Calculated properties

[hybrid DFT (HSE06)] La2Pd2Zn in C2/m: electronic density of states near the Fermi level (within about 0.4 eV) = 0.566 states/eV per atom
[HSE06@PBE] HgZn2Te3 (11-20) in P3m1, 6.6 Å thick layer: calculated band-gap energy = 2.1 eV
[WC] ScAsO3 in R3m: electron effective mass = 1.07 m_e
[hybrid DFT (HSE06)] Nb2PtRh5 in P4/mmm, far pair (remark: doubtful: the average over energy may be far from the value at the Fermi level itself, and can even change the other way): electronic density of states near the Fermi level (within about 0.4 eV) = 0.447 states/eV per atom